| Compound | System | Functional | Remark | one third of the trace of the optical dielectric tensor |
|---|---|---|---|---|
| polar orthorhombic Hf₀.₅Zr₀.₅O₂ whose cation sites are 6.25% Al and 6.25% Gd, with 3.12% of the O sites vacant to compensate | stress-free, one quasi-random Hf14Zr14Al2Gd2O62 cell | r²SCAN | not checked against measurements | 4.72 |
| t-phase (P42/nmc) ZrO₂ with La and Si dopants on 12.5% and 6.25% of the cation sites and compensating vacancies on 3.12% of the O sublattice | stress-free, one quasi-random Zr26La4Si2O62 cell | r²SCAN | not checked against measurements; the tetragonal cell is distorted, and is tetragonal only on average | 4.79 |
| lutetium and niobium co-doped tetragonal-phase HfO₂ (P42/nmc), at 6.25% and 6.25% of cation sites, respectively | stress-free, one quasi-random Hf28Lu2Nb2O64 cell | HSE06 | not checked against measurements; the tetragonal cell is distorted, and is tetragonal only on average; the cell is held, and may deform if free | 4.47 |
| t-phase (P42/nmc) HfO₂ with Al and Ce dopants on 12.5% and 6.25% of the cation sites and compensating vacancies on 3.12% of the O sublattice | stress-free, one quasi-random Hf26Al4Ce2O62 cell | PBEsol | not checked against measurements; the tetragonal cell is distorted, and is tetragonal only on average | 5.05 |
| Ge-doped t-ZrO₂ (P42/nmc, 6.25% Ge on cation sites) | clamped to the polar phase's (111) plane at 0% biaxial strain, in its own lowest orientation, one quasi-random Zr30Ge2O64 cell | LDA | not checked against measurements | 5.51 |
| polar orthorhombic HfO₂ whose cation sites are 3.12% Al and 3.12% Gd, with 1.56% of the O sites vacant to compensate | stress-free, one quasi-random Hf30AlGdO63 cell | r²SCAN+rVV10 | not checked against measurements | 4.64 |
| Gd-doped tetragonal (P42/nmc) Hf₀.₅Zr₀.₅O₂ with Gd on 6.25% of cation sites and compensating vacancies on 1.56% of O sites | clamped to the polar phase's (001) plane at -2% biaxial strain, in its own lowest orientation, one quasi-random Hf15Zr15Gd2O63 cell | r²SCAN+rVV10 | not checked against measurements | 4.88 |
| monoclinic (P21/c) HfO2 with Co on 9.38% of the cation sites and compensating vacancies on 4.69% of the O sites | stress-free, one quasi-random Hf29Co3O61 cell | r²SCAN+rVV10 | not checked against measurements | 4.54 |
| P42/nmc tetragonal ZrO₂:(Ga,F), Ga on 12.5% of cation sites, F on 6.25% of anion sites | stress-free, one quasi-random Zr28Ga4O60F4 cell | PBEsol | not checked against measurements; the tetragonal cell is distorted, and is tetragonal only on average | 5.24 |
| Si-doped t-ZrO₂ (P42/nmc, 9.38% Si on cation sites) | stress-free, one quasi-random Zr29Si3O64 cell | LDA | not checked against measurements; the cell is held, and may deform if free | 5.39 |
| gadolinium and fluorine co-doped monoclinic HfO₂ (P21/c) with cation-site and anion-site dopant fractions of 6.25% and 3.12% respectively | stress-free, one quasi-random Hf30Gd2O62F2 cell | r²SCAN+rVV10 | not checked against measurements | 4.49 |
| Ge-substituted Hf₀.₅Zr₀.₅O₂ (monoclinic, P21/c) with a Ge cation fraction of 6.25% | stress-free, one quasi-random Hf15Zr15Ge2O64 cell | HSE06 | not checked against measurements | 4.37 |
| tetragonal (P42/nmc) Hf0.5Zr0.5O2 with Ca on 9.38% of the cation sites and compensating vacancies on 4.69% of the O sites | stress-free, one quasi-random Zr15Hf14Ca3O61 cell | PBEsol | not checked against measurements; the tetragonal cell is distorted, and is tetragonal only on average; nearer to cubic than to tetragonal | 5.14 |
| monoclinic (P21/c) HfO2 with Ba on 3.12% of the cation sites and compensating vacancies on 1.56% of the O sites | stress-free, one quasi-random Hf31BaO63 cell | r²SCAN | not checked against measurements | 4.53 |
| polar orthorhombic (Pca21) Hf₀.₅Zr₀.₅O₂ with Sr on 9.38% of the cation sites and compensating vacancies on 4.69% of the O sites | stress-free, one quasi-random Zr15Hf14Sr3O61 cell | r²SCAN+rVV10 | not checked against measurements | 4.69 |
| Hf₀.₅Zr₀.₅O₂ in the monoclinic P21/c structure, cation sublattice 6.25% occupied by W and 3.12% vacant to compensate the dopant charge | stress-free, one quasi-random Zr15Hf14W2O64 cell | r²SCAN+rVV10 | not checked against measurements | 4.84 |